Simulation summary

crystal  symmetry  case  method  remark  result
SeS₇  C2/c  -  r2SCAN+rVV10  -  cell volume per atom 25.8 Å³ per atom
Pd₃B  Pnma  -  isotropic Eliashberg theory in r2SCAN  -  Tc (iso. Eliashberg, r2SCAN) 0.0 K
double perovskite Na₂LiAlH₆  -  (100) face  r2SCAN meta-GGA  -  specific surface energy 0.48 J/m²
ordered CdSe₀.₈S₀.₂  P3m1  -  DD-r2SCANH with spin-orbit coupling  -  calculated E_gap 1.85 eV
AlSiCN  Pmn2₁  -  GW (G0W0@HSE06)  -  calculated E_gap 4.78 eV
BiGaSe₃  P2₁/m  -  HSE06 hybrid DFT  -  calculated direct band gap 1.08 eV; calculated electronic band gap Eg with SOC included 0.59 eV
InV₂O₆  C2/m  -  r2SCAN meta-GGA  -  enthalpy of formation -2.36 eV atom⁻¹
BeZnGe2As4  I-4  -  r2SCAN meta-GGA  -  density 5.10 g/cm3; energy relative to competing phases 9 meV/atom
Li₄SrP₂  R-3m  -  diffusion Monte Carlo on cohesion (with LDA's fixed nodes)  -  E_coh (DMC) 3.07 eV atom⁻¹
VNiAl  Cmcm  -  r2SCAN meta-GGA  -  calculated E_gap 0.00 eV
Ti3Al  P63/mmc  -  anisotropic Eliashberg theory in r2SCAN  -  r2SCAN superconducting critical temperature from the anisotropic Eliashberg equations 0.0 K
Ca₂P₂S₆  P2₁/c  -  diffusion Monte Carlo on cohesion (with LDA's fixed nodes, against r2SCAN)  -  DMC correction to E_coh -0.07 eV atom⁻¹
CsSn₂(AsO₄)₃  R-3c  -  r2SCAN meta-GGA  -  enthalpy of formation -1.60 eV atom⁻¹
RbCaPS₄  P2₁/m  -  r2SCAN meta-GGA  -  net magnetic moment μ 0.00 μ_B/atom
Mg₂Pt₄Si₃  Cmce  (150) face  r2SCAN meta-GGA  -  specific surface energy 1.26 J/m²
ordered Mg₀.₇₅Zn₀.₂₅O  Cm  -  r2SCAN meta-GGA  -  cell volume per atom 11.8 Å³ per atom
AgSbTe  C2/m  -  r2SCAN+rVV10  -  K0 35 GPa
Ni2GaAs  P21/c  (011) surface, no spin  r2SCAN meta-GGA  -  specific surface energy 1.19 J/m²
Cu2NiTeO6  Ibca  -  r2SCAN+U+rVV10  -  net magnetic moment μ 0.00 μ_B/atom
RbHCl₂  I4/mcm  -  r2SCAN meta-GGA  -  enthalpy of formation -1.45 eV atom⁻¹
KSnO₂  P-1  -  r2SCAN meta-GGA  the crystal is unstable  decomposition energy per O₂ released 5.11 eV per molecule
LaOsSi2  P21/m  -  r2SCAN meta-GGA  -  enthalpy of formation -0.79 eV atom⁻¹
ordered CaGe₀.₅Si₀.₅N₂  I-42m  -  r2SCAN meta-GGA  -  cell volume per atom 13.1 Å³ per atom
eta-W₃Mn₃C  -  -  r2SCAN meta-GGA  -  net magnetic moment μ 0.44 μ_B/atom
SrLaTe₂  P-3m1  -  r2SCAN meta-GGA  -  calculated E_gap 0.00 eV
Pd₇Ag₃  C2/m  spin-paired calculation  r2SCAN meta-GGA  -  density 11.41 g/cm3; cohesive energy 3.76 eV atom⁻¹; N(EF) 1.052 per eV per atom
cristobalite-like GeSe₂  I-42d  -  AFQMC on cohesion (against r2SCAN+rVV10)  -  ΔE_coh (AFQMC − DFT) -0.07 eV atom⁻¹
wurtzite MgSe  -  -  diffusion Monte Carlo on cohesion (with LDA's fixed nodes, against r2SCAN)  -  DMC correction to E_coh 0.01 eV atom⁻¹
Ba2Nb5O9  P4/mmm  (201) surface  r2SCAN meta-GGA  -  specific surface energy 1.47 J/m²
hexagonal Y₂O₂S  P-3m1  -  r2SCAN meta-GGA  -  shear modulus μ 70.7 GPa; modulus of elasticity in tension 179 GPa
EuIr₂Ge₂  I4/mmm  -  r2SCAN meta-GGA  -  density 12.34 g/cm3; energy relative to competing phases -105 meV/atom; cohesive energy 5.62 eV atom⁻¹; N(EF) 0.48 per eV per atom
Ca₂NiTeO₆  P2₁/c  -  r2SCAN+U  -  cell volume per atom 11.6 Å³ per atom